First-principles data

Crystal	Symmetry	Case	Method	Remark	Result
antipolar Hf0.5Zr0.5O2 (Pbca, No. 61) with 3.12% N occupancy of the anion positions and 1.56% of the O positions unoccupied to compensate	-	0% biaxial strain relative to the polar phase's (001) plane, lowest-energy orientation for this phase, one Hf16Zr16O61N2 SQS cell	LDA	not checked against measurements	ΔE relative to the polar Pca2_1 film -11.4 meV per formula unit
cubic PtAl2 (platinum dialuminide)	Fm-3m	P trapped at a vacancy of Al, phosphorus with 4 Pt and 6 Al in its coordination shell	r2SCAN	not checked against measurements; the lowest interstitial has a host atom off its site, which may take a high barrier to reach; in the undisturbed crystal it would dissolve less, bind to vacancies much more strongly and perhaps move faster	E_b of interstitial P to the vacancy (no ZPE, E_b > 0 for attraction) 1.59 eV; interstitial P–vacancy binding energy including zero-point energy (positive = attractive) 1.58 eV
exchange reaction WHCl4(g) + AlH3(g) → WH2Cl3(g) + AlH2Cl(g)	-	-	ωB97M-V//ωB97X-D3(BJ)	not checked against measurements; a structure keeps a stray imaginary mode; strong spin-orbit coupling is left out	molar reaction enthalpy Δ_rH at T = 298 K -91.7 kJ mol⁻¹; Gibbs free energy of reaction at 100 °C and 1 bar -101.8 kJ mol⁻¹; Gibbs free energy of reaction at 200 °C and 1 bar -104.5 kJ mol⁻¹; Gibbs free energy of reaction at 300 °C and 1 bar -107.2 kJ mol⁻¹; Gibbs free energy of reaction at 400 °C and 1 bar -109.9 kJ mol⁻¹
slab of Ge(110) whose top-layer atoms are each capped with one H	-	etch step (*Ge)(*GeH)2Ge(CH3) + H2O(g) → (*Ge)(*GeH)Ge(CH3)(OH) + *GeH2 (H2O breaking the Ge-Ge chain bond), supercell cross-section 1.36 nm²	HSE06-D3(BJ)//r²SCAN+rVV10	its k-points omit Γ, so the gap may be too wide	calculated HOMO–LUMO gap of the thin slab before the step, including surface states 2.47 eV; highest occupied level of the slab relative to the vacuum level before reaction -5.03 eV; position of the slab's lowest empty level prior to reaction, with the vacuum level set to zero -2.56 eV; calculated band gap of the thin slab with adsorbed products, including surface states 2.38 eV
Ge4Se3S	P-1	interstitial Co, an ordered alloy	HSE06	a lower state may be missing; a charge may not be stable; this method missed its lab check on levels	emission FWHM at 300 K for hole capture in charge state 0 0.39 eV
Mo(110) (clean)	-	band of the antisymmetric deformation of CH3 bonded to C (the lower in wavenumber of 2 such; one mode per cell) at the reacting site after the step ZnEt2 → ZnEt* + Et*, supercell cross-section 1.1 nm²	r²SCAN+rVV10	not checked against measurements; the product may have lower forms	surface-normal component of the infrared intensity per cell 0.0 km/mol
InN (P63mc) with Se on 6.25% of the N sites (2.0×10²¹ cm⁻³)	-	periodic array of neutral dopants, at the undoped r2SCAN lattice, no spin-orbit coupling	TASK on r²SCAN geometries	not checked against measurements	number of delocalised electrons contributed per dopant 1
the aqueous cleavage of the In-As bond of In(OH)2(H2O)-AsH2 (a cluster model of InAs) by OH⁻	-	6 further explicit waters, etchant at 1 mol/L, hydrolysis	LC-ωPBE-D3(BJ)/SMD//B3LYP-D4	this method missed its lab check; the change with temperature is unreliable; the metal has fewer neighbors than in many solids, so may react far more easily than its film; the metal may hold too few waters; ωB97M-V's barriers on metals are below measured ones	log10 k (Eyring, per bond, k in s⁻¹, 80 °C, 1 M etchant) -2.0
amorphous InGaZnO4 cooled from the melt at 3 K/ps	-	O atom (bonded to 2 Ga and 2 Zn; 3.76 Å from the defect) at interstitial H (charge +1; as a hydroxyl; nearest metals Ga at 2.2 Å, Zn at 2.4 Å, Zn at 2.4 Å, Zn at 2.5 Å and In at 2.7 Å)	r2SCAN	not checked against measurements; a learned potential made the glass; without the cell's charged background, about 0.2 eV higher per unit of positive charge; with the core hole its sign may differ	initial-state contribution to the O 1s binding energy shift from the average over O atoms in the defect-free film 0.49 eV; initial-state ΔBE(O 1s) vs. the same atom without the defect 0.46 eV
a-SiO2 with OH coverage of 4.1 nm⁻²	-	Cl atom (in ClOP; bonded to P) of the adsorbed product of the step O-H* + O-POCl2* → (O)2POCl* + HCl (earlier: POCl3 binds at O-H and loses Cl as HCl), adsorbate coverage of 0.69 per nm²	PBEsol ΔSCF on r²SCAN+rVV10 geometries	not checked against measurements; one small patch, and a learned potential made the glass; the surface is metastable, as it has a lower form; the product may have lower forms	Cl 2p3/2 binding energy shift relative to Cl bonded to P in gas-phase POCl3 -0.63 eV
vitreous HfAl2O5	-	reaction Hf-O + NH3 → Hf-NH2 + H-O of one molecule with one Hf-O bond, site: one bond selected for low TS energy, length: 3.89 Å, attacked Hf neighbours: 6 O, leaving O neighbours: 1 Al + 2 Hf, angles to the bond at O: 64°, 67°, 134°	transition-state theory on r²SCAN+rVV10	not checked against measurements; a learned potential made the glass; other bonds change too; the search is unsure in glasses with a metal; the attacked bond doesn't fully break; a higher saddle may lie on the way; counted from a lower form of the glass; no tunnelling or back reaction	log₁₀ of the pseudo-first-order rate constant per bond in s⁻¹, in equilibrium with gas at 1 bar and 400 °C 5.4; log₁₀ of the pseudo-first-order rate constant per bond in s⁻¹, in equilibrium with gas at 1 bar and 900 °C 5.2
β-Si3N4(0001) with 6.0 NH2 and 6.0 NH per nm²	-	etch step (*N)2(*NH)Si(SH) + HCl(g) → (*N)2(*NH)SiCl + H2S(g) (HCl replacing SH), 1.50 nm² cell	transition-state theory on HSE06-D3(BJ)//r²SCAN+rVV10 with a ωB97M-V cluster correction	r2SCAN+rVV10 missed its lab check on barriers; a higher saddle may lie on the way; a lower path may exist; the saddle may be that of another motion	log10(r/s⁻¹) for barrier crossing per vacant site from the gas at 1 Torr and 250 °C -10.5; log10(r/s⁻¹) for barrier crossing per vacant site from the gas at 1 Torr and 600 °C -4.8
the reaction PtF5* → PtF4* + F* on Pt(111)	-	-	harmonic transition-state theory on RPBE//rev-vdW-DF2	-	log10(k_f/s⁻¹) at 200 °C 6.8; log10(k_f/s⁻¹) at 300 °C 7.9; log10(k_f/s⁻¹) at 400 °C 8.7; log10 of the backward rate constant in site⁻¹ s⁻¹ at 300 °C and unit coverages 3.5
reaction Co(iPr-amd)2* → Co(CH3CH(CH2)NC(CH3)NCH(CH3)CH3)(iPr-amd)* + H* on Co/Si-terminated CoSi(100) precovered with 3.8 I per nm²	-	1.56 nm² cell, iPr-amd: N,N'-diisopropylacetamidinate	rev-vdW-DF2	the barrier may be too high, as the path starts above the reactants' lowest state; the search may have missed a lower arrangement of the layer	length of the breaking C-H bond in the transition state 1.82 angstrom; abs(ν_imag) at the TS, rigid slab 313 cm-1; net Bader charge on the adsorbate in the activated complex 0.16 e; ΔZPE‡ (forward) -0.16 eV
monoclinic HfO2	P21/c	Al on Hf's site next to Si on Hf's site, charge 0, spin 1/2, about C1 symmetry, nucleus: Si with 4 O at 1.64 to 1.66 Å, part of the defect, 2.87 Å from the atom with the most spin	DD-PBE0 on HSE06 geometries	a lower, rearranged state exists; the isotropic part lacks core polarization	²⁹Si a_iso 17.4 MHz; ²⁹Si anisotropic HFCC A_aniso (A∥ = A_iso + 2A_aniso) -0.62 MHz
reaction Ru(acac)2(CO)2* → Ru(acac)2(CO)* + CO* on Al-terminated RuAl(100) precovered with 4.3 C2H5 per nm²	-	1.61 nm² cell, acac: acetylacetonate	RPBE//rev-vdW-DF2	-	TS energy vs. gas-phase reactant 5.14 eV